First-principles data

Within r2SCAN+rVV10, polar orthorhombic (Pca21) Hf0.5Zr0.5O2 with Mg on 6.25% of the cation sites and compensating vacancies on 3.12% of the O sites ((111) film at -2% biaxial strain, one quasi-random Hf15Zr15Mg2O62 cell, uniform polarization reversal through the tetragonal structure) (remark: the tetragonal structure is distorted) is found to have a transition-state volume per cation of 32.96 Å^3 and a calculated band gap (at the transition state) of 4.40 eV.